Computed values

formula & symmetry & system & functional & remark & fraction of the adsorbate-free film's ballistic conductance along the same lattice direction \\
\hline
TaP & I41md & free-standing 0.57 nm thick (001) film, 4 atomic layers, unlike faces with the top one Ta-terminated, with 9 O atoms/nm² adsorbed in an ordered layer on the top face, 300 K, current along the less conductive in-plane <100> axis & PBEsol on rescaled r2SCAN geometries & not checked against measurements; for the clean film: functionals differ widely on its moments & 0.556 \\